A full inhibitor layer of aniline (bound by aniline → C6H6N* + ½ H2) on bare copper(111) (1.48 nm² cell, 5.4 molecules per nm²) was studied in r2SCAN+rVV10 (remark: the full layer is unfavourable at 200 °C and 100 Pa), where its work function equals 3.88 eV.

an adlayer of atomic Si on Si/Ti-terminated C54-TiSi2(131) (axes a < b < c) (1.11 nm² cell) was studied in rev-vdW-DF2 (remark: lies above a mixture of thinner and denser layers in rev-vdW-DF2), where its work function (3.6 per nm²) equals 4.92 eV, its mean Bader charge per adsorbate (3.6 per nm²) equals -0.17 e, its work function (5.4 per nm²) equals 5.08 eV and its mean Bader charge per adsorbate (5.4 per nm²) equals -0.14 e.

Within DFT-r2SCAN, a freestanding 0.99 nm (110) film of copper dialuminide (CuAl₂) [I4/mcm] (9 atomic layers, both faces Al-terminated and cut 1.35 Å above the next Al layer, with 4.9 F atoms/nm² adsorbed in an ordered layer on the top face) (remark: this method missed its lab check on elements' work functions) is found to have a work function (mean of the top and bottom faces) of 4.38 eV.

the CHC adlayer on the Ni/Si-terminated NiSi(010) surface (b < a < c) (1.16 nm² cell) was studied in rev-vdW-DF2 (remark: the surface itself rearranges; at best metastable in rev-vdW-DF2), where its work function (11.3 per nm²) equals 3.70 eV and its mean Bader charge per adsorbate (11.3 per nm²) equals -1.39 e.

Within r2SCAN+rVV10, an inhibitor layer of FC6H4NH2 (bound by FC6H4NH2 → C6H5NF* + ½ H2) on bare molybdenum(110) (1.54 nm² cell, 0.7 molecules per nm²) is found to have a work function of 4.32 eV.

Within r2SCAN+rVV10, pseudomorphic Os on Ir(110) (1 monolayer) is found to have a work function of 4.76 eV, a shortest distance from the first layer to substrate Ir of 2.58 Å, a Bader charge per atom of the first layer of 0.16 e, a magnitude of the top layer's Hirshfeld spin moment per atom of 0.45 μB and a top layer's d-band centre relative to the Fermi level of -1.84 eV.

Within r2SCAN+rVV10, pseudomorphic Rh on Fe(110) (1 monolayer) is found to have a work function of 5.04 eV, a shortest distance from the first layer to substrate Fe of 2.53 Å, a Bader charge per atom of the first layer of -0.25 e, a magnitude of the top layer's Hirshfeld spin moment per atom of 1.02 μB and a top layer's d-band centre relative to the Fermi level of -2.21 eV.

initially clean Pt(111) after adsorption of 3.7 Cl atoms per nm² (0.80 nm² cell) was studied in rev-vdW-DF2//r2SCAN+rVV10 (remark: r2SCAN+rVV10 missed its lab check on level shifts; r2SCAN+rVV10's magnetism here may be an artefact), where its work function equals 5.67 eV and its change in work function from the unmodified surface equals -0.26 eV.

atomic oxygen adsorbed as a layer on Ir(111) (1.03 nm² cell) was studied in rev-vdW-DF2, where its work function (7.8 per nm²) equals 6.22 eV, its mean Bader charge per adsorbate (7.8 per nm²) equals -0.74 e, its work function (9.7 per nm²) equals 6.36 eV, its mean Bader charge per adsorbate (9.7 per nm²) equals -0.73 e, its work function (11.6 per nm²) equals 6.48 eV and its mean Bader charge per adsorbate (11.6 per nm²) equals -0.72 e.

Within r2SCAN+rVV10, epitaxial W strained to the in-plane lattice of Ag(111) (2 monolayers) is found to have a work function of 4.56 eV, a shortest distance from the first layer to substrate Ag of 2.91 Å, a Bader charge per atom of the first layer of 0.15 e, a magnitude of the top layer's Hirshfeld spin moment per atom of 0.00 μB and a top layer's d-band centre relative to the Fermi level of 0.15 eV.

Within rev-vdW-DF2, RuAl(100)-Al surface carrying an atomic F adlayer (1.07 nm² cell) (remark: the surface itself rearranges; may be far too high, as forms that rebuild the surface were set aside) is found to have a work function (20.5 per nm²) of 6.13 eV, a mean Bader charge per adsorbate (20.5 per nm²) of -0.89 e, a work function (21.4 per nm²) of 6.11 eV, a mean Bader charge per adsorbate (21.4 per nm²) of -0.89 e, a work function (22.3 per nm²) of 5.92 eV and a mean Bader charge per adsorbate (22.3 per nm²) of -0.90 e.

Within rev-vdW-DF2, δ-Ni₂Si(100) slab (cell axes b < a < c) with Ni termination and a CH₂CHCH₂ adsorbate layer (1.05 nm² cell) is found to have a work function (3.8 per nm²) of 4.19 eV, a mean Bader charge per adsorbate (3.8 per nm²) of -0.27 e, a work function (4.8 per nm²) of 4.02 eV, a mean Bader charge per adsorbate (4.8 per nm²) of -0.33 e, a work function (5.7 per nm²) of 3.77 eV and a mean Bader charge per adsorbate (5.7 per nm²) of -0.39 e.

epitaxial Rh strained to the in-plane lattice of Pt(111) (3 monolayers) was studied in r2SCAN+rVV10 (remark: the slab's magnetism may be an artefact), where its work function equals 5.07 eV, its shortest distance from the first layer to substrate Pt equals 2.73 Å, its Bader charge per atom of the first layer equals 0.09 e, its magnitude of the top layer's Hirshfeld spin moment per atom equals 0.28 μB and its top layer's d-band centre relative to the Fermi level equals -1.74 eV.

Within r2SCAN+rVV10, initially clean Pd(111) after adsorption of 3.8 H atoms per nm² (0.79 nm² cell) (remark: its electronic state is in doubt; r2SCAN+rVV10's magnetism here may be an artefact; this method missed its lab check on level shifts) is found to have a work function of 5.37 eV and a change in work function from the unmodified surface of 0.11 eV.

Within DFT-r2SCAN, an unsupported nanowire of diameter 1.56 nm with its axis along [111], made of IrAl [Pm-3m] (74 atoms per repeat, as Al37Ir37) (remark: this method missed its lab check on elements' work functions) is found to have a work function of 5.05 eV.

An unsupported nanowire of diameter 0.8 nm with its axis along [110], made of rhodium aluminide (RhAl) [Pm-3m] (16 atoms per repeat, as Al8Rh8) was studied in DFT-r2SCAN (remark: this method missed its lab check on elements' work functions), where its work function equals 4.28 eV.